An O atom (bonded to 2 Ga and 1 Zn; to 2 Ga and 2 Zn without the defect; 2.68 Å from the defect) at interstitial H (charge -1; as H on metal; nearest metals Ga at 1.6 Å, Zn at 2.0 Å, Ga at 2.6 Å, Ga at 2.9 Å and Ga at 3.0 Å) in amorphous In-Ga-Zn oxide (In:Ga:Zn = 1:3:2) was studied in DFT (r2SCAN) (remark: such values missed their lab check; a learned potential made the glass; usually not the lowest form at this charge), where its ¹⁷O NMR quadrupolar coupling parameter C_Q equals 4.15 MHz and its η (EFG) equals 0.79.
Within LAK on r²SCAN geometries, an O atom (bonded to 3 In and 1 Ga at 1.92 to 2.27 Å) in non-crystalline In–Ga–Zn oxide with [In]:[Ga]:[Zn] = 4:2:3 (melt-quench model no. 3, without defects) (remark: such values missed their lab check; a learned potential made the glass) is found to have a ¹⁷O NMR quadrupolar coupling parameter C_Q of -1.88 MHz.
Within LAK on r²SCAN geometries, an O atom (neighbours Ga at 1.85 Å (which has 4 O), Zn at 2.10 Å (4 O), Zn at 2.14 Å (5 O), In at 2.22 Å (4 O); 2.32 Å from the defect) at an O vacancy (charge 0; the missing O was bonded to 2 In, 1 Ga and 1 Zn; nearest metals In at 2.0 Å, In at 2.1 Å, Ga at 2.4 Å, Zn at 2.4 Å and In at 3.2 Å) in InGaZnO<sub>4</sub> with an amorphous structure (remark: such values missed their lab check; a learned potential made the glass) is found to have a ¹⁷O NMR quadrupolar coupling parameter C_Q of -2.90 MHz and a η (EFG) of 0.41.
Within LAK on r²SCAN geometries, an O atom (bonded to 2 In and 1 Zn; 3.71 Å from the defect) at interstitial H (charge -1; as H on metal; nearest metals Ga at 1.6 Å, Zn at 2.1 Å, Ga at 2.6 Å, Zn at 2.7 Å and Ga at 3.1 Å) in non-crystalline In–Ga–Zn oxide with [In]:[Ga]:[Zn] = 1:1:2 (remark: such values missed their lab check; a learned potential made the glass; usually not the lowest form at this charge) is found to have a ¹⁷O NMR quadrupolar coupling parameter C_Q of 4.61 MHz.
An O atom (bonded to 2 Ga and 2 Zn; to 2 Ga and 1 Zn without the defect; 2.69 Å from the defect) at an O vacancy (charge +2; the missing O was bonded to 1 Ga and 3 Zn; nearest metals Zn at 2.0 Å, Zn at 2.3 Å, Zn at 2.5 Å, Ga at 3.2 Å and Ga at 3.2 Å) in Ga-Zn-O in the amorphous phase (Ga:Zn at. ratio 1:1) was studied in DFT (r2SCAN) (remark: such values missed their lab check; a learned potential made the glass; includes a lasting rearrangement of the glass), where its ¹⁷O NMR quadrupolar coupling parameter C_Q equals 2.90 MHz and its η (EFG) equals 0.32.
Within HSE06 on r²SCAN geometries, an O atom (bonded to 1 In, 1 Ga and 2 Zn; 2.97 Å from the defect) at an O vacancy holding one H (charge +1; as H on metal; the missing O was bonded to 1 In and 2 Zn; nearest metals Zn at 1.8 Å, In at 2.0 Å, Zn at 3.0 Å, Zn at 3.1 Å and Ga at 3.1 Å) in amorphous In-Ga-Zn oxide (In:Ga:Zn = 1:1:4) (remark: such values missed their lab check; a learned potential made the glass; the sign means little, as η is near 1) is found to have a ¹⁷O NMR quadrupolar coupling parameter C_Q of 1.85 MHz.
An O atom (bonded to 2 In and 1 Ga at 1.86 to 2.07 Å) in non-crystalline In–Ga–Zn oxide with [In]:[Ga]:[Zn] = 3:1:1 (melt-quench model no. 1, without defects) was studied in LAK on r²SCAN geometries (remark: such values missed their lab check; a learned potential made the glass), where its ¹⁷O NMR quadrupolar coupling parameter C_Q equals 3.29 MHz.
Within DFT (r2SCAN), an O atom (bonded to 4 In; 2.71 Å from the defect) at an O vacancy holding two H (charge 0; as two H on metals; the missing O was bonded to 4 In; nearest metals In at 1.8 Å, In at 2.4 Å, In at 2.5 Å, In at 3.1 Å and In at 3.7 Å) in In<sub>2</sub>O<sub>3</sub> with an amorphous structure (remark: such values missed their lab check; a learned potential made the glass) is found to have a ¹⁷O NMR quadrupolar coupling parameter C_Q of 2.89 MHz and a η (EFG) of 0.82.
An O atom (bonded to 4 In; 3.87 Å from the defect) at an O vacancy (charge 0; the missing O was bonded to 2 In and 1 Ga; nearest metals In at 1.7 Å, In at 1.8 Å, Ga at 2.2 Å, In at 3.6 Å and Zn at 3.8 Å) in non-crystalline In–Ga–Zn oxide with [In]:[Ga]:[Zn] = 10:1:1 was studied in LAK on r²SCAN geometries (remark: such values missed their lab check; a learned potential made the glass; it may ionize in a larger cell), where its ¹⁷O NMR quadrupolar coupling parameter C_Q equals 1.42 MHz.
Within HSE06 on r²SCAN geometries, an O atom (bonded to 2 In, 1 Ga and 1 Zn; 2.79 Å from the defect) at an O vacancy holding one H (charge -1; as H on metal; the missing O was bonded to 1 In, 1 Ga and 1 Zn; nearest metals In at 2.2 Å, In at 2.6 Å, Ga at 3.3 Å, Zn at 3.6 Å and Ga at 3.8 Å) in non-crystalline In–Ga–Zn oxide with [In]:[Ga]:[Zn] = 2:1:1 (remark: such values missed their lab check; a learned potential made the glass; it may ionize in a larger cell; metals trap two of the electrons, and in HSE06 such forms are almost never as stable as charge +1; includes a lasting rearrangement of the glass) is found to have a ¹⁷O NMR quadrupolar coupling parameter C_Q of -1.26 MHz.
An O atom (bonded to 2 Ga and 1 Zn at 1.85 to 1.97 Å) in amorphous In-Ga-Zn oxide (In:Ga:Zn = 2:3:1) (defect-free, quenched sample 1) was studied in HSE06 on r²SCAN geometries (remark: such values missed their lab check; a learned potential made the glass), where its ¹⁷O NMR quadrupolar coupling parameter C_Q equals 5.64 MHz.
An O atom (bonded to 3 Ga; 2.67 Å from the defect) at an O vacancy holding one H (charge +1; as H on metal; the missing O was bonded to 3 Ga; nearest metals Ga at 2.0 Å, Ga at 2.2 Å, Ga at 2.7 Å, Ga at 3.0 Å and Ga at 3.3 Å) in In-Ga-O in the amorphous phase (In:Ga at. ratio 1:5) was studied in HSE06 on r²SCAN geometries (remark: such values missed their lab check; a learned potential made the glass; includes a lasting rearrangement of the glass), where its ¹⁷O NMR quadrupolar coupling parameter C_Q equals 5.08 MHz.